Compound & Space group & System & Functional & Magnetic moment [μB/atom] \\
\hline
Ce2GeCl2 & P-3m1 & at a pressure of 4 GPa & rev-vdW-DF2 & 0.36 \\